Cd4S3Te [C2/c] by PET-OMat-S (machine-learned potential) (remark: without LO-TO splitting) → top optical phonon 240 cm-1
trigonal InAl₅P₂As₄ [P3m1], (0001) plane strained biaxially by -1% by GFN1-xTB (tight binding) → energy relative to the unstrained cell 1.620 meV/atom, mean in-plane stress, positive in tension -1.197 GPa